| Compound | Case | Functional | Remark | Initial-state ΔBE(O 1s) vs. the O mean in the defect-free film [eV] | Initial-state chemical shift of the O 1s XPS binding energy from the same atom's defect-free value [eV] |
|---|---|---|---|---|---|
| low-density non-crystalline InGaZnO4 (mass density 5.53 g/cm³) | O atom (bonded to 3 Ga; 2.46 Å from the defect) at an O vacancy (charge 0; the missing O was bonded to 2 Ga and 2 Zn; nearest metals Ga at 1.2 Å, Zn at 1.8 Å, Zn at 1.9 Å, Ga at 2.6 Å and Ga at 2.9 Å) | DFT-r2SCAN | not checked against measurements; a learned potential made the glass; with the core hole its sign may differ | 0.68 | 0.19 |